{"formula": "Ti₅In₂N₃(011̄2) slab", "sg": "R3̄m, no. 166", "xc": "DFT-PBEsol", "work function φ [eV]": 3.72}
{"formula": "TiTeSe", "sg": "P3m1", "xc": "optB86b-vdW", "energy of exfoliation [meV/Å²]": 26.7}
{"formula": "Ni2SbTe", "sg": "P-6m2", "xc": "DFT-r2SCAN", "mass per unit volume [g/cm³]": 8.60, "formation energy with respect to competing phases [meV per atom]": 42, "cohesive energy [eV per atom]": 3.73, "density of states at the Fermi energy [per eV per atom]": 0.59}
{"formula": "Cr₂Ga₂NiMgO₈", "sg": "C2, no. 5", "xc": "r2SCAN+U", "net magnetization [μ_B/atom]": 0.00}
{"formula": "Sn₃Ni₂₀B₆(110) slab", "sg": "Fm3̄m, no. 225", "case": "non-spin-polarized", "xc": "RPBE", "work function φ [eV]": 4.59}
{"formula": "Ba15Cu8CoO24", "sg": "P1", "xc": "r2SCAN+U", "ΔH_f [eV per atom]": -2.13}
{"formula": "Sn₂CuY₃(101) slab", "sg": "Pnma, no. 62", "xc": "r2SCAN+rVV10", "surface energy γ [J/m²]": 1.21}
{"formula": "Ni3Ga3Al4", "sg": "Im-3m", "xc": "DFT-r2SCAN", "mass per unit volume [g/cm³]": 5.61, "formation energy with respect to competing phases [meV per atom]": 105, "cohesive energy [eV per atom]": 4.04, "density of states at the Fermi energy [per eV per atom]": 0.26}
{"formula": "MnAu4", "sg": "I4/m", "xc": "DFT-r2SCAN", "ΔH_f [eV per atom]": -0.20}
{"formula": "MgNa₂SiO₄", "sg": "Pc, no. 7", "xc": "r2SCAN+rVV10", "ΔH_f [eV per atom]": -2.71}
{"formula": "InBiSeS₂", "sg": "Pnma, no. 62", "xc": "DFT-r2SCAN", "ΔH_f [eV per atom]": -0.59}
{"formula": "Zn₁₆Se₁₅Br(010) slab", "sg": "Cm, no. 8", "xc": "DFT-PBEsol", "surface energy γ [J/m²]": 0.26}